Mg substituting for Si in Fe5B2Si (I4/mcm) (1 in 4) was studied in PBEsol (remark: doubtful: it relaxed to a cell whose proportions differ from the given one's by over 8%), where its electronic density of states near the Fermi level (within about 0.4 eV) equals 0.885 states/eV per atom, its spin polarization ratio near the Fermi energy equals -40.37 %, its net μ_spin per cell equals 31.77 μ_B and its highest spin magnetic moment among all atomic sites equals 1.925 μ_B.
Within PBEsol, a zinc-on-aluminum substitution (site 1 of 2) in Al2Rh4FeMg (P4/mmm) (on 1 of 8 sublattice sites) is found to have an electronic density of states near the Fermi level (within about 0.4 eV) of 0.356 states/eV per atom, a spin polarization ratio near the Fermi energy of 11.17 %, a net μ_spin per cell of 16.95 μ_B and a highest spin magnetic moment among all atomic sites of 3.191 μ_B.
Within HSE06, a neutral vacant germanium site in Heusler Ni2LiGe (periodic cell with 32 atoms) is found to have an electronic density of states near the Fermi level (within about 0.4 eV) of 0.455 states/eV per atom.
A neutral vacant aluminum site in Al3CuAuNiZr3 (P3) (periodic cell with 27 atoms) was studied in r²SCAN, where its electronic density of states near the Fermi level (within about 0.4 eV) equals 0.570 states/eV per atom.
Within SOGGA, Ti5Ta3N4 (P4mm) is found to have an electronic density of states near the Fermi level (within about 0.4 eV) of 0.723 states/eV per atom.
PdPt6Mg (Fm-3m) was studied in SG4, where its electronic density of states near the Fermi level (within about 0.4 eV) equals 1.003 states/eV per atom.
Within WC, VPd12 (Im-3) is found to have an electronic density of states near the Fermi level (within about 0.4 eV) of 1.278 states/eV per atom.
Within HSE06, a cobalt-on-iridium substitution in Cu4IrHf (F-43m) (on 1 of 4 sublattice sites) is found to have an electronic density of states near the Fermi level (within about 0.4 eV) of 0.446 states/eV per atom, a spin polarization ratio near the Fermi energy of -1.01 %, a net μ_spin per cell of 1.745 μ_B and a highest spin magnetic moment among all atomic sites of 2.012 μ_B.
A strontium-on-lanthanum substitution in NbLaSi3 (P63/mmc) (on 1 of 6 sublattice sites) was studied in r2SCAN+SOC, where its electronic density of states near the Fermi level (within about 0.4 eV) equals 0.402 states/eV per atom.
A zinc-on-copper substitution in SnIn2CuAu2 (P-4m2) (on 1 of 4 sublattice sites) was studied in r2SCAN+SOC, where its electronic density of states near the Fermi level (within about 0.4 eV) equals 0.348 states/eV per atom.
Within vdW-DF2, Hf substituting for La in MgLa2MoO6 (R-3) (1 in 6) is found to have an electronic density of states near the Fermi level (within about 0.4 eV) of 0.399 states/eV per atom, a spin polarization ratio near the Fermi energy of 30.92 %, a net μ_spin per cell of 4.725 μ_B and a highest spin magnetic moment among all atomic sites of 2.269 μ_B.
Neutral hydrogen in an interstitial position in Gd5Sb3 (P63/mcm) (periodic cell with 32 atoms) was studied in PBEsol, where its electronic density of states near the Fermi level (within about 0.4 eV) equals 2.354 states/eV per atom, its spin polarization ratio near the Fermi energy equals -74.81 %, its net μ_spin per cell equals 145.6 μ_B and its highest spin magnetic moment among all atomic sites equals 7.266 μ_B.
A silver-on-indium substitution in InRuLa3 (R3c) (on 1 of 6 sublattice sites) was studied in PBEsol, where its electronic density of states near the Fermi level (within about 0.4 eV) equals 0.884 states/eV per atom.
A tantalum-on-titanium substitution in P-AlTi3C (on 1 of 24 sublattice sites) was studied in HSE06, where its electronic density of states near the Fermi level (within about 0.4 eV) equals 0.459 states/eV per atom.
A neutral Fe-on-Al antisite in FeAlSi (I4mm) (27-atom cell) was studied in PBEsol, where its electronic density of states near the Fermi level (within about 0.4 eV) equals 0.358 states/eV per atom, its spin polarization ratio near the Fermi energy equals -9.54 %, its net μ_spin per cell equals 8.868 μ_B and its highest spin magnetic moment among all atomic sites equals 1.755 μ_B.
Within r²SCAN, a neutral Zr vacancy (site 3 of 3) in HfZr2N3 (P-6m2) (48-atom cell) is found to have an electronic density of states near the Fermi level (within about 0.4 eV) of 0.248 states/eV per atom.